Simulation summary

## spinel MgSc₂S₄ (110) on top of cubic CaSe (100)
r²SCAN+rVV10 results
separation work: 0.54 J/m2
minimum distance across the interface d_min: 2.64 Å
interface dipole: 0.56 eV

## cubic InAs (110)/cubic GaSb (110)
r²SCAN+rVV10 results
valence-band edge of InAs above that of GaSb: -0.59 eV
experimental value: the interface of GaSb with InAs: valence band offset = 0.51 eV (GaSb's edge is the higher, (001) face)

## tetragonal Pb₂ZrTiO₆ (100) [perovskite (110)]/cubic CsPbF₃ (110)
r²SCAN+rVV10 with HSE06 band edges results
valence-band edge of Pb₂ZrTiO₆ above that of CsPbF₃: -0.38 eV

## interface of AlP₀.₄₃₇₅As₀.₅₆₂₅ with AlP₀.₉₃₇₅As₀.₀₆₂₅, strained to GaAs₀.₅₆₂₅P₀.₄₃₇₅ (001)
HSE06+SOC results
conduction-band edge of AlP0.9375As0.0625 above that of AlP0.4375As0.5625: -0.206 eV
valence-band edge of AlP0.4375As0.5625 above that of AlP0.9375As0.0625: 0.243 eV
calculated E_g(AlP0.4375As0.5625): 2.012 eV
calculated E_g(AlP0.9375As0.0625): 2.049 eV